Calculations on the band of the bend of OH bonded to Hf (mixed with the torsion of OH bonded to Hf; 2 modes per cell) at the reacting site before the step Mo(CO)6 → Mo(CO)5* + CO on hydroxylated (-111) surface of monoclinic HfO2 with 2.3 terminal OH/nm² and 2.3 bridging OH/nm² (computational cell 1.3 nm² in area) with rev-vdW-DF2 (remark: such values missed their lab check in r2SCAN+rVV10; less sure, as it couples to atoms that were held) yield an intensity-weighted centroid of the harmonic frequencies of 694 cm-1.

Calculations on the band of the Si-H stretch of SiH bonded to three Si (3 modes per cell) at the reacting site before the step SiHCl3(g) → SiCl3* + H* (at two bonded surface atoms (bare Si and bare Si)) on otherwise H-terminated Si(110) (computational cell 1.3 nm² in area) with r2SCAN+rVV10 yield an intensity-weighted centroid of the harmonic frequencies of 2137 cm-1, a Morse-estimated fundamental ν_01 of 2057 cm-1 and a harmonic wavenumber with deuterium substituted for hydrogen of 1537 cm-1.

With ωB97X-D3(BJ), we obtain for gaseous Cu(OH)⁺ (doublet, cation of: hydroxocopper) a harmonic vibrational frequency of mode 1 of 3 (ascending order) of 449 cm-1, a harmonic vibrational frequency of mode 2 of 3 (ascending order) of 583 cm-1 and a harmonic vibrational frequency of mode 3 of 3 (ascending order) of 3702 cm-1.

Calculations on the band of the umbrella of CH3 bonded to N (3 modes per cell) at the reacting site after the step O-H* + Hf(NEtMe)4 → O-Hf(NEtMe)3* + HNEtMe on hydroxylated α-cristobalite SiO2(101) (single silanols, 4.9 OH/nm²) (computational cell 1.6 nm² in area) with r2SCAN+rVV10 (remark: such values missed their lab check in r2SCAN+rVV10; the product may have lower forms) yield an intensity-weighted centroid of the harmonic frequencies of 1437 cm-1.

With RPBE at r2SCAN's lattice, we obtain for a vacancy–C defect pair (V_N–C_Si) in β-trisilicon tetranitride in P63/m (charge +3, Cs symmetry, local vibrational mode: the 2nd highest of 2) a vibrational frequency in the harmonic approximation of 1232 cm-1.

Calculations on interstitial H next to interstitial H in α-Al2O3 in R-3c (charge +2, C1 symmetry, local vibrational mode: the 4th highest of 6, a bend or wag of H across its bond to O) with r²SCAN yield a vibrational frequency in the harmonic approximation of 1247 cm-1, an ω_harm (H → D at both defect H sites) of 923 cm-1 and a harmonic vibrational frequency with ¹⁸O substituted for ¹⁶O at an O site 0.99 Å from the defect H atom of 1245 cm-1.

Calculations on the band of the rock of CH3 bonded to N (mixed with the antisymmetric N-C stretch of CH3 bonded to N; the 3rd highest in wavenumber of 4 such; 2 modes per cell) at the reacting site after the step Hf(NMe2)4 → Hf(NMe2)3* + NMe2* on uncovered (0001) face of ruthenium (computational cell 1.0 nm² in area) with r2SCAN+rVV10 (remark: such values missed their lab check in r2SCAN+rVV10; the product may have lower forms) yield an intensity-weighted centroid of the harmonic frequencies of 1037 cm-1 and a harmonic wavenumber with deuterium substituted for hydrogen of 809 cm-1.

Calculations on the band of the rock of CH2 bonded to C and N (mixed with the rock of CH3 bonded to C; the lower in wavenumber of 2 such; 2 modes per cell) at the reacting site after the step O-H* + Hf(NEtMe)4 → O-Hf(NEtMe)3* + HNEtMe on 2×1-reconstructed (100) face of germanium with each row consisting of identically oriented OH–Ge–Ge–H dimers (computational cell 1.3 nm² in area) with r2SCAN+rVV10 (remark: the product may have lower forms) yield an intensity-weighted centroid of the harmonic frequencies of 796 cm-1 and a harmonic wavenumber with deuterium substituted for hydrogen of 588 cm-1.